Calculations on Ag substituting for Ni (9-fold site) in GdNiZn (P31m) (1 in 9) with DFT (PBEsol) yield a density of electronic states g(E) within roughly 0.4 eV on either side of the Fermi level of 0.734 states/eV per atom, a spin polarisation near the Fermi level of -3.82 %, a total spin moment per cell of 64.08 Bohr magnetons and a largest local spin magnetic moment μ_spin of 6.985 Bohr magnetons.
Calculations on Ga incorporated on the vanadium sublattice (Ga_V) in A15 V3Au (1 in 24) with MACE-MPA-0 (machine-learned potential) yield a substitution energy E_sub of -0.02 eV.
Calculations on Au incorporated on the Mg sublattice (Au_Mg) (6-fold site) in Mg2ZnAs2 (No. 156) (1 in 12) with mBEEF yield a calculated largest energy gap near the Fermi level of 0.800 eV and a calculated energy gap between occupied and unoccupied states of 0.000 eV.
Calculations on RaPbTeO6 (No. 149) with r2SCAN meta-GGA yield an enthalpy of formation of -1.62 eV per atom.
Calculations on Mg substituting for Sc in ScBiRu2O6 (R3) (1 in 4) with HSE06 hybrid DFT (remark: doubtful: the average over energy may be far from the value at the Fermi level itself, and can even change the other way) yield a density of electronic states g(E) within roughly 0.4 eV on either side of the Fermi level of 0.399 states/eV per atom.
With r2SCAN meta-GGA, we obtain for La incorporated on the Ca sublattice (La_Ca) (site 2 of 3) in SrCa6Mg2 (No. 123) (1 in 24) a substitution energy E_sub of 0.31 eV.
Calculations on cubic SrTiO3 (No. 221) with DFT-LDA yield a B0 of 201 GPa. Experimentally, SrTiO3 (Pm-3m) has a bulk modulus of 174.1 GPa (perovskite, cubic, 298 K, adiabatic, from single-crystal elastic constants, ultrasonic pulse).
Calculations on the (001) facet of CsInBr3 (No. 2) (8.7 Å film) with r2SCAN meta-GGA yield an E_vac − E_VBM of 5.95 eV.
Calculations on Ti2CAs (No. 166) with DFT (PBEsol) yield a density of electronic states g(E) within roughly 0.4 eV on either side of the Fermi level of 0.642 states/eV per atom.
Calculations on the (101) facet of RhPd5 (No. 123) (8.0 Å film) with HSE06 hybrid DFT yield a density of electronic states g(E) within roughly 0.2 eV on either side of the Fermi level of 1.025 states/eV per atom.
With BLYP, we obtain for a neutral Sn-on-Na antisite (Sn_Na) in Na2SnF6 (No. 162) (27-atom cell) a calculated largest energy gap near the Fermi level of 3.253 eV and a calculated energy gap between occupied and unoccupied states of 0.000 eV.
Calculations on Co2Pt5Ni3 (No. 12) with EAM (force field) yield an atomic volume of 12.7 Å³ per atom.
Calculations on β-MoGe2 (No. 139) with r2SCAN-L yield a density of electronic states g(E) within roughly 0.4 eV on either side of the Fermi level of 0.231 states/eV per atom.
With r2SCAN50, we obtain for Pb incorporated on the Al sublattice (Pb_Al) in SrAl2P2 (No. 194) (1 in 12) (remark: doubtful) a calculated largest energy gap near the Fermi level of 0.852 eV, a total spin moment per cell of 0.500 Bohr magnetons and a largest local spin magnetic moment μ_spin of 0.025 Bohr magnetons.
Calculations on a neutral Si vacancy defect (Vac_Si) (site 5 of 5) in Ge2Si9C (No. 8) (36-atom cell, from the pure elements) with PET-OMAD-S (machine-learned potential) yield a defect formation enthalpy ΔHf of 2.02 eV.
Calculations on Mo incorporated on the Nb sublattice (Mo_Nb) in NbVO5 (No. 31) (12.5% Mo) with HSE06 hybrid DFT yield a unit-cell parameter a of 3.699 Å, a unit-cell parameter b of 4.079 Å, a unit-cell parameter c of 12.19 Å, an average of the 6 shortest interatomic distances from the doping site of 1.938 Å and a relative variation of the volume per atom of 0.140 %.
Calculations on FeAl (Imma) with HSE06 hybrid DFT (remark: doubtful: the cells may be in different spin or electronic states, so their differences needn't come from the stated change) yield a magnetic moment of 1.24 μB/atom.
With PET-OMat-S+D3(BJ) (machine-learned potential), we obtain for Ba2LiAgHfS5 (No. 2) a Debye temperature from elastic constants of 233.1 K.
Calculations on the (110) facet of Pd3Te2 (No. 63) (11.1 Å film) with OFR2 (remark: doubtful: it includes the strain energy of another functional's geometry) yield an E_surf of 0.75 J m-2.
Calculations on a neutral Ga-on-Mn antisite (Ga_Mn) in Mg2MnGaN4 (No. 31) (32-atom cell) with PBEsol+DMFT yield a largest long-lived d-shell local moment in the paramagnetic state of 1.765 Bohr magnetons and a highest instantaneous on-site magnetic moment of the d electrons of 2.346 Bohr magnetons.
With RPA@r2SCAN, we obtain for GeSiO4 (No. 47) an enthalpy of formation of -2.38 eV per atom.
With HSE06 hybrid DFT, we obtain for K2In2IBr5 (No. 1) an average distance from Br to its 4 nearest neighbors of 3.204 Å.
With PET-MAD-S 1.6 (machine-learned potential), we obtain for Sr3LaAg2Zn2 (No. 8) a polycrystalline transverse sound velocity of 1.711 km s⁻¹ and a Debye temperature from elastic constants of 183.2 K.
With TM, we obtain for the neutral Ta self-interstitial (Ta_i) in Ta2NbMoSe8 (No. 44) (24-atom cell, from the pure elements) (remark: doubtful: it includes the strain energy of another functional's geometry) a defect formation enthalpy ΔHf of -0.79 eV.
Calculations on Ca2IrPt3Si4 (P-4m2) with r2SCAN+SOC yield a density of electronic states g(E) within roughly 0.4 eV on either side of the Fermi level of 0.342 states/eV per atom.
Calculations on a 2D sheet of TiSnSe4 (No. 13) (2 layers) with rVV10 yield an E_vac − E_VBM of 5.89 eV.
With r2SCAN+rVV10, we obtain for Ga substituting for Ge (6-fold site) in titanite-type CaGe2O5 (C2/c) (1 in 8) a calculated energy gap between occupied and unoccupied states of 0.000 eV.
With DFT (PBEsol), we obtain for IrAg2Zn8 (No. 71) a density of electronic states g(E) within roughly 0.4 eV on either side of the Fermi level of 0.264 states/eV per atom.
Calculations on Ag substituting for Ti in Ti2WRu6Al3 (P-3m1) (1 in 6) with SCAN+rVV10 (remark: doubtful: it includes the strain energy of another functional's geometry) yield a substitution energy E_sub of 3.83 eV.
With DFT (PBEsol), we obtain for the (110) facet of MgMo4Ir5 (No. 123) (5.9 Å film) an E_vac − EF of 4.72 eV.
Calculations on the neutral Cl self-interstitial (Cl_i) in MgH6Cu3O6Cl2 (No. 164) (36-atom cell) with r2SCAN meta-GGA yield a largest displacement magnitude among host-lattice atoms of 0.162 Å.
With HSE12+SOC, we obtain for NiOsAl4B4 (No. 83) a calculated E_gap of 0.00 eV.